First-principles data

Q: What does DFT (LDA) give for TbOs2Si2 (I4/mmm)?
A: The electronic density of states near the Fermi level (within about 0.4 eV) is 1.905 states/eV per atom and the maximum local spin moment is 5.898 μB.
Experimentally, TbOs2Si2 (I4/mmm) has an ordered moment of 8.85 μB (for Tb).

Q: What does DFT (r2SCAN) give for In3PBi2 (P3m1)?
A: The crystal density is 6.460 g/cm³, the avg. NN distance rNN is 2.739 Å, the a-axis lattice constant is 4.569 Å, the c-axis length is 11.28 Å and the mean bond length between the Bi site and its 4 nearest neighbours is 2.875 Å.